Calculated properties

With r²SCAN+rVV10, we obtain for inverse spinel MgGa2O4 (Imma) a formation energy of -2.44 eV per atom.